Simulation summary

[r2SCAN+U] MnCoMgO4 (space group #10): me* = 3.10 m₀
[r2SCAN meta-GGA] HfBaS3 (space group #167): me* = 0.39 m₀
[r2SCAN+rVV10] C24H24BN (space group #121): me* = 3.20 m₀
[r2SCAN+rVV10] TaRb3Po3Se (space group #160): me* = 1.10 m₀
[r2SCAN meta-GGA] Cu3P11 (space group #8): me* = 0.64 m₀
[r2SCAN meta-GGA] KCmO2 (space group #166): me* = 0.42 m₀
[r2SCAN+U] Cr2Mn2Li3O8 (space group #2): me* = 2.20 m₀
[r2SCAN+U+rVV10] V2NaCs3Cl9 (space group #12): me* = 26.00 m₀